Formula & Symmetry & System & Theory & Remark & Surface energy [J/m2] \\
\hline
tetragonal CaPtCuGa2 (100) & P4/nmm & 6.4 Å slab & DFT-HSE06 & doubtful: it includes the strain energy of another functional's geometry & 1.05 \\
CuSnSb2 & I-42d & (110) surface, 4.3 Å film & DFT-r2SCAN & - & 0.49 \\
AgCu4Al2 & I4/mmm & (100) surface, 6.0 Å film & DFT-HSE06 & doubtful: it includes the strain energy of another functional's geometry & 1.45 \\
hexagonal Nb4NiInC2 (11-20) & P-6m2 & 7.8 Å slab & DFT-r2SCAN & - & 2.42 \\
NiTeO4 & Imma & (110) surface, 6.4 Å film & DFT-HSE06 & not the ground state & 1.22 \\
CsNaTe & P4/nmm & (100) surface, 5.2 Å film & DFT-HSE06 & - & 0.21 \\
monoclinic In3AsSb2 (010) & C2/m & 8.9 Å slab & optB88-vdW & doubtful: it includes the strain energy of another functional's geometry & 0.44 \\
hexagonal Mn3Ni (10-10) & P6_3/mmc & 12.8 Å slab & PET-OMat-S (machine-learned potential) & - & 2.61 \\
tetragonal CaLa4N4 (001) & I4/m & 5.3 Å slab & AM05 & doubtful: it includes the strain energy of another functional's geometry & 0.51 \\
orthorhombic Si2CGe (100) & Fmm2 & 12.2 Å slab & DFT-r2SCAN & - & 1.08 \\
monoclinic Au2Cu8Ge (110) & C2/m & 9.6 Å slab & HISS & doubtful: it includes the strain energy of another functional's geometry & 1.23 \\
cubic TiVRuSn (110) & F-43m & 11.1 Å slab & DFT-HSE06 & doubtful: it includes the strain energy of another functional's geometry & 2.13 \\
tetragonal BeAg2SnS4 (100) & I-4 & 14.1 Å slab & DFT-PBEsol & - & 0.72 \\
tetragonal V2In (110) & I4/mmm & 8.9 Å slab & DFT-HSE06 & doubtful: it includes the strain energy of another functional's geometry & 2.03 \\
hexagonal PdCu3Ga3 (0001) & P6_3/m & 6.3 Å slab & DFT-PBEsol & - & 1.14 \\
tetragonal Fe3Pt2 (001) & I4/mmm & 9.2 Å slab & DFT-r2SCAN & - & 2.62 \\
monoclinic Mn5Fe2 (110) & C2/c & 7.9 Å slab & PET-OMat-S (machine-learned potential) & - & 2.93 \\
rhombohedral CoPd2Ni (11-20) & R3m & 4.0 Å slab & EAM (force field) & - & 1.90 \\
hexagonal Mg4IrPtAl2 (11-20) & P-6m2 & 8.6 Å slab & DFT-r2SCAN & - & 1.39 \\
rhombohedral IrCu3 (11-20) & R-3m & 7.8 Å slab & DFT-r2SCAN & - & 2.13 \\
monoclinic Ag2CdSiSSe3 (010) & Cm & 4.1 Å slab & DFT (LDA) & doubtful: it includes the strain energy of another functional's geometry & 0.49 \\
tetragonal Zr4RhGa (100) & I422 & 16.6 Å slab & DFT-PBEsol & - & 2.03 \\
monoclinic HgGeSe (100) & P2_1/m & 15.7 Å slab & DFT-PBEsol & - & 0.30 \\
tetragonal HfPdCu (110) & P4/mmm & 9.5 Å slab & r2SCAN+SOC & doubtful: it includes the strain energy of another functional's geometry & 1.70 \\
orthorhombic MnFe2Ga (010) & Immm & 10.0 Å slab & DFT-HSE06 & doubtful: it includes the strain energy of another functional's geometry & 1.41 \\
trigonal Rb2HfF6 (11-20) & P-3m1 & 9.1 Å slab & DFT-PBEsol & - & 0.27 \\
orthorhombic Zr2Ru3PdSi3 (010) & Amm2 & 16.3 Å slab & r2SCAN+D3(BJ) & - & 2.80 \\
monoclinic CaTi2WO8 (100) & C2/m & 10.5 Å slab & optB86b-vdW & doubtful: it includes the strain energy of another functional's geometry & 0.85 \\
orthorhombic perovskite YInO3 (001) & - & 10.9 Å slab & SG4 & doubtful: it includes the strain energy of another functional's geometry & 1.32 \\
monoclinic SrZnSn2 (110) & P2_1/m & 9.8 Å slab & DFT-HSE06 & doubtful: it includes the strain energy of another functional's geometry & 0.54 \\
tetragonal Ti2WAl (110) & P4/mmm & 6.8 Å slab & PET-MAD-S 1.6 (machine-learned potential) & - & 2.38 \\
tetragonal LaPdNiGe2 (100) & P4/nmm & 8.4 Å slab & DFT-HSE06 & doubtful: it includes the strain energy of another functional's geometry & 1.25 \\